Simulation summary

N12 run on BaAuZnGa2 (100) [#119], 4.6 Å film finished: electron work function = 2.9 eV
PET-OMat-S (machine-learned potential) run on Ru2PdNiSiGe3 [#8] finished: volume per atom = 15 A^3/atom
DFT-r2SCAN run on Au2In [#139], Cu incorporated on the Au sublattice (CuAu), 1 in 18 finished: ΔE_sub = 0.4 eV
r²SCAN+rVV10 run on Ta3W2Mo2 (100) [#2], 8.1 Å film finished: E_surf = 3.6 J m-2